Calculated properties

* decomposition of surface-bound Rh acetylacetonate, Rh(acac)* → Rh(CH3C(O)CHC(CH2)O)* + H*, on Rh(100), acac: acetylacetonate: RPBE//rev-vdW-DF2 activation barrier relative to the adsorbed reactant 0.34 eV